{"formula": "Sb3O6TeCl", "sg": "Cm", "xc": "DFT-HSE06", "calculated band gap [eV]": 3.82}
{"formula": "rhombohedral sodium manganese trifluoride", "sg": "No. 160", "xc": "r²SCAN+U", "gain of the lowest order found, collinear or not, over the try's own [meV per magnetic atom]": 2.5, "gain of a non-collinear order with the crystal held [meV per magnetic atom]": 2.2, "angle between the nearest spins that lie on no one line [°]": 120, "gain of a non-collinear order over the lowest collinear one [meV per magnetic atom]": 2.5, "gain of a non-coplanar order over the lowest flat or collinear one [meV per magnetic atom]": 0.0, "lead of the lowest order, collinear or not, over parallel spins [meV per magnetic atom]": 22}
{"formula": "tetragonal ZnB2S4", "sg": "No. 82", "xc": "DFT-HSE06", "calculated least direct gap [eV]": 3.70}
{"formula": "Rb2MnTiCl6", "sg": "Pmma", "xc": "r²SCAN+U+rVV10", "largest atomic moment [μB]": 4.45, "magnetisation [T]": 0.00, "lead of parallel spins over the best other order [meV per magnetic atom]": -84}
{"formula": "RbFe2Cl6", "sg": "Fm-3m", "xc": "r²SCAN+U+rVV10", "net magnetic moment [μB/atom]": 0.11}
{"formula": "C6N4Cl4", "sg": "C2/m", "xc": "r²SCAN+D4", "density [g/cm³]": 1.99, "energy above competing phases [meV/atom]": 138}
{"formula": "rhombohedral NaZrAsSe", "sg": "No. 160", "xc": "DFT-HSE06", "formation energy [eV/atom]": -1.23}
{"formula": "monoclinic ordered Ba0.5Sr0.5SiO3", "sg": "No. 4", "xc": "DFT-r2SCAN", "formation energy [eV/atom]": -3.23}
{"formula": "orthorhombic indium(III) telluride", "sg": "No. 44", "xc": "DFT-r2SCAN", "shear modulus [GPa]": 12, "Young's modulus [GPa]": 30}
{"formula": "orthorhombic Tl2HgTe2 (thallium mercury telluride)", "sg": "No. 55", "xc": "r²SCAN+rVV10", "shear modulus [GPa]": 5, "Young's modulus [GPa]": 14}
{"formula": "rhombohedral LiLuS2 (lithium lutetium sulfide)", "sg": "No. 166", "xc": "DD-r²SCANH with spin-orbit coupling", "calculated band gap [eV]": 3.43}
{"formula": "rhombohedral RaNiI6 (radium nickel iodide)", "sg": "No. 148", "case": "no spin", "xc": "r²SCAN+rVV10", "volume [Å³/atom]": 36.1}
{"formula": "SrCaF4", "sg": "Pnma", "xc": "DFT-r2SCAN", "net magnetic moment [μB/atom]": 0.00}
{"formula": "RbLiLu2S4", "sg": "R-3m", "case": "gap: HSE06, wavelength: 589, thickness: 500", "xc": "r²SCAN+rVV10 with independent particles and HSE06's gap, at long wavelengths", "long-wave refractive index by independent particles": 2.25, "long-wave birefringence by independent particles": 0.083}
{"formula": "orthorhombic CaMn2O4 (calcium manganese oxide)", "sg": "No. 20", "xc": "r²SCAN+U+rVV10", "density [g/cm³]": 4.73, "expt.": "CaMn2O4 (marokite, Pbcm): density = 4.64 g/cm³ (single crystal)"}
{"formula": "monoclinic Ag5Fe3In2S10 (silver iron indium sulfide)", "sg": "No. 6", "xc": "DFT-r2SCAN", "formation energy [eV/atom]": -0.47}